First-principles data

One CO2 molecule in regular-density glassy SiO$_2$ (structure created by bond switching) (one supercell's bottleneck, ring window of 8 Si + 8 O atoms, centered 2.42 Å from the nearest atom of the guest-free host, minimum contact distance d(O–O) = 2.63 Å) was studied in r2SCAN on r2SCAN+rVV10 geometries (remark: not checked against measurements; the glass is a bond-switching model), where its permeation barrier (highest point on the lowest-barrier path through the glass, relative to the free gas) equals 0.39 eV and its diffusion barrier (highest point on the lowest-barrier path through the glass, relative to the lowest-energy site) equals 0.63 eV.